DFT results

r2SCAN on HSE06 geometries gives the Mn_Ga–F_i pair in wurtzite gallium nitride (charge -1, spin 2, about Cs symmetry, nucleus: F with 1 Mn at 1.82 Å and 2 Ga at 2.04 Å, part of the defect, 1.82 Å from the atom with the most spin) (remark: in a test radical the isotropic part was over 25% off the all-electron value) an isotropic ¹⁹F hyperfine coupling a of 8.68 MHz and an axial ¹⁹F hyperfine coupling b (A∥ = a + 2b) of -9.38 MHz.